LiNi3Fe3O8 (R-3m) by DFT-r2SCAN → formation enthalpy -1.4 eV per atom